| Formula | Space group | Case | lab value | Functional | Remark | Calculated band-gap energy [eV] |
|---|---|---|---|---|---|---|
| BaYZn2Ge2 | P-3m1, No. 164 | on the lattice of BaCaZn2Ge2 | - | HSE06 | - | 0.00 |
| Zr3VN4 | Pmm2, No. 25 | on the lattice of Zr3TiN4 | - | PBEsol | - | 0.00 |
| TaPt2 | I4/mmm, No. 139 | - | - | SCAN | - | 0.00 |
| CsCaInBr2Cl4 | C2 | - | - | DD-r²SCANH | - | 6.73 |
| HgZnSeS | Cc, No. 9 | +2.4% uniaxial strain along [010] | - | HSE06 | - | 1.15 |
| GaB5P6 | P31m | - | - | PBEsol | - | 0.84 |
| HfZrPt2Ga4 | Amm2, No. 38 | at 12 GPa | - | r2SCAN | - | 0.00 |
| MgCdS2 | P3m1, No. 156 | -3% uniaxial strain along [1-100] | - | HSE06 | - | 2.78 |
| CuAu-I GaAlAs2 | - | -2.25% biaxial strain in the (100) plane, other dimensions held | - | HSE06 | - | 1.84 |
| ZnBi2Te | R3m, No. 160 | on the lattice of ZnSb2Te | - | r²SCAN+D3(BJ) | doubtful: the gap is so narrow that the bands may be crossed or inverted | 0.06 |
| IrPtGeSi | Pmc21, No. 26 | - | - | HSE06 | - | 0.00 |
| TaSe2 | R-3m | +3.38% shear strain between [1-100] and [11-20] | unstrained TaSe2 (phase not stated): band gap = 0 eV (a metal, no gap) | HSE06+D3(BJ) | - | 0.00 |
| Zr4TaAl | Amm2 | - | - | HSE06 | - | 0.00 |
| BiSeCl | P63mc | - | - | DD-r²SCANH+SOC | - | 1.46 |
| ZnTlInSnP4 | I-4, No. 82 | - | - | HSE06 | - | 1.05 |
| Zn2InPN4 | I-4, No. 82 | - | - | HSE06 | - | 2.79 |
| ScTiCu | P4/nmm | - | - | HSE06 | - | 0.00 |
| Ba3RaF8 | Pm-3m, No. 221 | - | - | PBEsol | - | 6.41 |
| HfSc3Ir2 | Fmm2, No. 42 | on the lattice of HfSc3Co2 | - | LDA | - | 0.00 |
| Sc2HfO | P63/mmc, No. 194 | - | - | HSE06 | - | 0.00 |
| RbOsF6 | R-3m, No. 166 | - | - | RS-DDH | - | 6.42 |
| Sr2AgAu4Sb3 | P-4m2, No. 115 | on the lattice of Ba2AgAu4Sb3 | - | HSE06 | - | 0.00 |
| SnGe3S8 | C2/m | - | - | DD-RSH-CAM+SOC | - | 1.63 |
| MgSe | R3m, No. 160 | +1% uniaxial strain along [1-100] | unstrained MgSe (zinc blende, F-43m): band gap = 4.05 eV (300 K) | PBEsol+D3(BJ) | - | 2.64 |